At the DFT (r2SCAN) level, hexagonal Ca2 O13 Si3 Y3 (space group #176) shows a DOS effective mass m$_d$* of the conduction band of 4.2 m₀, a N$_C$ (300 K) of 2.2e+20 cm⁻³, an energy offset of the next same-spin conduction band of 0.42 eV, a valence-band hole effective mass of 6.7 m₀, a hole DOS mass m$_{dh}$ of 6.3 m₀ and a N$_v$ at 300 K of 4e+20 cm⁻³.
As measured, CdSe (phase not stated) has an electron mass of 0.13 m_e (4 K). According to r2SCAN+rVV10, tetragonal cadmium selenide (space group #87) has an effective mass of electrons of 0.16 m₀.
According to hybrid DFT (HSE06), Ca2GaF7 (space group Pnma) has a computed E$_g$ (direct) of 8.87 eV and a computed E$_{gap}$ with SO coupling of 8.87 eV.
According to DFT (r2SCAN), MgRh6Sb4 (space group P-6m2) has a DOS(E$_F$) of 0.48 per eV per atom.
At the DFT (r2SCAN) level, tetragonal Ag3 Al1 Ca2 Ge4 (space group #115) shows a magnitude of C$_Q$(Al) of 3.58 MHz and a highest pure quadrupole resonance frequency of aluminum of 1.08 MHz.
At the DFT (r2SCAN) level, tetragonal Fe2 Mo1 V1 (space group #123) shows an avg. spin mag. moment per V (own + induced) of 1.48 Bohr magnetons and an avg. spin mag. moment per Fe (own + induced) of 2.39 Bohr magnetons.
According to DFT (r2SCAN), orthorhombic Rh2 Sn7 Sr3 (space group #65) has an E$_{form}$ of -0.59 eV/atom.
According to DFT (r2SCAN), Hf4RuCu (space group P4/mmm) has an unscreened Drude plasma energy of 4.15 eV, a minimum unscreened plasma energy over polarizations of 2.73 eV, a lowest volume plasmon energy E$_p$ of 16.76 eV, a total solar absorptance of an opaque surface of 44 %, a VLT (10 nm film) of 24 % and a width of the hyperbolic region of 0.00 eV.
According to DFT (r2SCAN), Mg2Pd4Pt2B (space group I4/mmm) has a volume-normalised absorption cross-section of a small spherical particle in water over 400–700 nm of 18 μm²/μm³ and a volume-normalised absorption cross-section of a small spherical particle in water over 700–1350 nm of 3.6 μm²/μm³.
According to DFT (r2SCAN), orthorhombic La2 S7 Th2 (space group #44) has a d$_{NN}$(Th–S) of 2.77 angstrom and a d$_{NN}$(La–S) of 2.80 angstrom.
At the DFT (r2SCAN) level, cubic Cr1 Cu13 S16 Si3 (space group #218) shows a shear modulus of elasticity of 37.0 GPa, an E-modulus of 97.6 GPa, a Poisson ratio of 0.32, a D$_{calc}$ of 4.34 g/cm³, an incompressibility K of 90.2 GPa and a universal anisotropic index of 0.59.
According to r2SCAN+U, monoclinic Mn1 Nb1 O6 Sr2 (space group #15) has a d ln M/d ln V of 0.25 and an incompressibility K of 151 GPa.
At the DFT (r2SCAN) level, Cu4TeSeS2 (space group I-4) shows a worst-axis ρ$_{0λ}$ of 14.9 ×10⁻¹⁶ Ω m².
At the r2SCAN+rVV10 level, PbGa2I2Br2 (space group C2/m) shows a mean atomic volume of 35.9 Å3/atom.
According to DFT (r2SCAN), tetragonal Ac1 Na1 O1 Se1 (space group #129) has an energy separation ΔE to the next valence band of 0.00 eV.
At the DFT (r2SCAN) level, tetragonal As1 La2 P3 Pt4 (space group #115) shows a free-carrier plasma frequency of 3.89 eV, a v$_F$,rms of 6.60 ×10⁵ m/s, an interconnect figure of merit ρλ of 22.2 ×10⁻¹⁶ Ω m², a minimum plasma energy ħω_p of 2.44 eV, a max. plasma freq. of 4.44 eV and a figure of merit ρλ along the optimal transport axis of 17.0 ×10⁻¹⁶ Ω m².
At the DFT (r2SCAN) level, monoclinic Li2 Se6 Ti2 U1 (space group #12) shows a magnetic polarization J of 0.19 T and an electron spin polarisation at ε$_F$ of 100 %.
According to DFT (r2SCAN), tetragonal Ir4 Sc3 Ti1 (space group #123) has an unscreened Drude plasma energy of 4.52 eV, a minimum unscreened plasma energy over polarizations of 3.24 eV, a lowest volume plasmon energy E$_p$ of 13.21 eV, a plasmonic figure of merit −ε′/ε″ at 633 nm of 0.12, a total solar absorptance of an opaque surface of 41 % and a VLT (10 nm film) of 28 %.
According to hybrid DFT (HSE06), rhombohedral Bi1 Cl6 Li1 Na2 (space group #146) has a computed E$_g$ (direct) of 5.08 eV, a computed E$_{gap}$ with SO coupling of 3.78 eV and a computed E$_g$^dir (with SOC) of 3.96 eV.
At the DFT (r2SCAN) level, orthorhombic Ag1 Au2 Cd2 Mg1 Y3 (space group #38) shows a worst-axis ρ$_{0λ}$ of 23.7 ×10⁻¹⁶ Ω m².
According to DFT (r2SCAN), tetragonal Au3 Hf2 Ru1 (space group #99) has a DOS(E$_F$) of 0.20 per eV per atom.
At the r2SCAN+rVV10 level, orthorhombic Au2 Cs1 O2 Rb1 (space group #38) shows a mean atomic volume of 28.0 Å3/atom.
At the DFT (r2SCAN) level, tetragonal Gd1 La1 O8 P2 (space group #119) shows a site-projected magnetic moment of Gd of 6.90 Bohr magnetons.
At the DFT (r2SCAN) level, Fe2RuSi (space group F-43m) shows an interband part of Im ε(ω) at a photon energy of 0.5 eV of 22, an interband part of Im ε(ω) at a photon energy of 0.75 eV of 19, an interband part of Im ε(ω) at a photon energy of 1 eV of 18, an interband part of Im ε(ω) at a photon energy of 1.25 eV of 28, an interband part of Im ε(ω) at a photon energy of 1.5 eV of 20 and an interband part of Im ε(ω) at a photon energy of 2 eV of 44.